Calculated properties

Task: estimate the r²SCAN on r²SCAN+rVV10 geometries result for a surface Zr atom (bonded to 6 O, and to Br of the adsorbate; 1.1 Å below the adsorbate-free surface's top heavy atom) beside intact adsorbed HBr on bare m-ZrO₂(1̄11) surface (surface coverage 0.75 nm⁻²) (remark: at best metastable, as a reacted form is lower).
Answer: ground-state QTAIM charge of Zr 2.62 e and final-state Bader charge of Zr, including the core-hole charge 2.65 e

Task: estimate the r²SCAN result for zirconium replacing hafnium next to silicon replacing hafnium in monoclinic HfO₂ (space group #14) (charge 0, atom: Zr with 7 O at 2.02 to 2.37 Å, part of the defect).
Answer: Zr Bader charge q (ground state) 2.67 e

Task: estimate the r²SCAN result for Ta on Hf's site next to interstitial O in HfZrO4 (space group Pc) (polar orthorhombic phase, Hf and Zr in alternate (001) planes, charge +1, on the O site with 2 Zr at 2.04 to 2.16 Å and 1 Hf at 2.13 Å, atom: Zr with 8 O at 2.09 to 2.34 Å, 2.1 Å from the defect).
Answer: Zr Bader charge q (ground state) 2.67 e and Δq_Bader(Zr) relative to the pristine bulk 0.00 e